First-principles data

- HfNbTa6Si8 [Amm2]: PET-OMat-S (machine-learned potential) volume 16.3 Å³ per atom
- ordered YCI0.5Br0.5, free-standing 2D crystal: DFT (PBEsol) (remark: doubtful: it includes the strain energy of another functional's geometry) enthalpy of mixing from the two-dimensional end members YCBr and YCI of the same structure type 0.604 meV atom⁻¹